DFT results

1. MoCr₈, (101)-oriented slab, t_film ≈ 8 Å, surface ∥ parent {310}_cubic, outermost Cr → Fe: r2SCAN meta-GGA (remark: doubtful) work function 4.35 eV
2. WMoS2Te2 [Pm], sheet, 2 layers: PET-OMat-S+D3(BJ) (machine-learned potential) cleavage energy 0.66 J/m²
3. FePd₄Co₃Pt [No. 8]: EAM (force field) shear modulus (Hill average) 62.81 GPa, Young's modulus (Hill average) 170.7 GPa, highest zone-centre vibration of the computed cell 245.4 cm⁻¹, energy of mixing from FePd4Pt4 and FePd4Co4 in the C2/m structure -19.08 meV/atom, Poisson's ratio (Hill average) 0.359, longitudinal speed of sound in a polycrystal 4.904 km/s
4. TiTaSn₄ [No. 140], Bi_Ta, 1 out of 4: rev-vdW-DF2 density of states within about 0.4 eV of the Fermi level 0.698 states/eV per atom
5. Cd₅S₄Se [No. 166]: HSE06 hybrid DFT theoretical band gap 0.71 eV
6. γ-Ti3O5 [C2/c], S substituting for O (site 1 of 3), 1 in 20: SevenNet-l3i5 (machine-learned potential) substitution energy 3.97 eV
7. ScSeCl, 2D form: DFT-LDA ionization potential 6.32 eV
8. (100) MgAg₂GeO₄ surface [No. 82], 7.5 Å thick film: HSE12s electron affinity 4.95 eV
9. (112̄0) FeCo₃Ni₃ surface [No. 160], 4.9 Å thick film: MACE-MPA-0 (machine-learned potential) surface energy 2.45 J/m²
10. (101) CaCoF₄ surface [No. 88], 9.4 Å thick film: r2SCAN+rVV10 electron affinity 2.23 eV
11. PdNi₂Ge₂Si [No. 99]: r2SCAN meta-GGA volume 13.9 Å³ per atom
12. (101̄0) In₂Au₂Sn surface [No. 164], 11.9 Å thick film: vdW-DF3-opt2 (remark: doubtful: it includes the strain energy of another functional's geometry) surface energy 0.84 J/m²
13. Ca4Mg3 [R-3], neutral Ca vacancy (next to 2 Ca and 6 Mg), 28-atom cell, Ca-rich: PET-MAD-S 1.6 (machine-learned potential) formation energy 0.76 eV
14. (111) Rb₂ZrBr₆ surface [No. 225], 12.3 Å thick film: DFT (PBEsol) theoretical band gap 2.74 eV
15. Ra₂ScWO₆ [No. 225]: r2SCAN meta-GGA lattice constant a 8.284 Å
16. Sn6SiGe3 [Imm2]: PET-OMAD-S (machine-learned potential) volume 29.1 Å³ per atom
17. NbWMo2 [F-43m], (110) surface, 6.7 Å film: r2SCAN meta-GGA theoretical band gap 0.00 eV
18. (112̄0) In₂Ga₃AsSb₄ surface [No. 160], 8.8 Å thick film: SOGGA electron affinity 3.87 eV
19. In₂GeTe [No. 122]: PET-OMat-S+D3(BJ) (machine-learned potential) lowest optical phonon at the zone centre (negative if imaginary) 36.57 cm⁻¹
20. Ga₅Al₃PAs₇ [No. 1], Se_As (site 6 of 7), 1 out of 14: r2SCAN meta-GGA lattice constant a 4.014 Å, lattice constant b 8.933 Å, lattice constant c 10.60 Å, mean distance from the doped site to its 4 nearest neighbours 2.557 Å, change in volume per atom 0.933 %
21. HfTiSe₂Te₂ [No. 156], Bi_Te (site 2 of 4), 1 out of 12: DFT-LDA (remark: doubtful: it includes the strain energy of another functional's geometry) substitution energy 1.15 eV
22. (001) VW₅Mo₆ surface [No. 71], 13.3 Å thick film: DFT (PBEsol) work function 4.74 eV
23. NiCu₃ [No. 187]: DFT-LDA theoretical band gap 0.00 eV [expt.: Cu0.75Ni0.25 (alloy, Fm-3m): band gap 0 eV (metallic, no gap)]
24. (100) HfNiGe₂ surface [No. 31], 7.8 Å thick film: DFT-LDA (remark: doubtful: it includes the strain energy of another functional's geometry) surface energy 1.61 J/m²